Computed values

formula	system	theory	remark	result
bare MgO(100)	C atom (bonded to 3 H and N; one of 4 alike) of intact adsorbed Zr(NEtMe)4, coverage 0.71 per nm²	HSE06 ΔSCF on r2SCAN+rVV10 geometries	not checked against measurements	carbon 1s core-level binding-energy shift relative to gas-phase TEMAZ C bonded to 3 H and N, averaged over 4 atoms -0.85 eV
MgSiO3 glass	reaction Si-O + H2 → Si-H + H-O of one molecule with one Si-O bond, product end of the path, representative 1.68 Å Si–O bond, Si with 4 O, departing O with 2 Si and 1 Mg at 90° and 154° to the bond	r2SCAN+rVV10	a learned potential made the glass; other bonds change too	net atomic charge on the attacked Si (Bader) 3.10 e; Bader charge on the leaving O atom -1.51 e; AIM charge on the attacking hydrogen atom from the reactant molecule -0.67 e; Bader charge on the transferred H atom 0.66 e
a Si dangling bond (backed by two N and one O) with Al in place of the Si near the interface of SiO2 on Si3N4	0.7 Å into the amorphous Si3N4 from interface 2	HISS	one site in one model; the glass itself may hold the carrier; includes a wider rearrangement of the stack; the same calculation in HSE06 missed its lab check	ε(0/-1) − E_VBM, a-Si3N4 4.33 eV
reaction Ru(cymene)(chd)* + O* → Ru(cyclo[CH2CHCHCHCHCH])(cymene)* + OH* on Ru(0001) precovered with 5.0 O per nm²	1.59 nm² cell, chd: 1,3-cyclohexadiene, cymene: p-cymene	harmonic transition-state theory on r2SCAN+rVV10//rev-vdW-DF2	the same calculation in rev-vdW-DF2 missed its lab check on clean surfaces' barriers; may be too fast, as any rise to the separated fragments isn't counted	lg(k_f/s⁻¹) at 200 °C, site-normalised, unit coverages 0.1; lg(k_f/s⁻¹) at 300 °C, site-normalised, unit coverages 2.4; lg(k_f/s⁻¹) at 400 °C, site-normalised, unit coverages 4.1